DFT results

Within MACE-MPA-0 (machine-learned potential), ordered Ti₀.₈Zr₀.₂Fe [#123] is found to have a VRH shear modulus G of 77.77 GPa, a VRH Young's modulus of 202.8 GPa, an elastic modulus C11 of 319.8 GPa, an elastic modulus C12 of 83.35 GPa, an elastic modulus C13 of 112.2 GPa and an elastic modulus C33 of 294.3 GPa.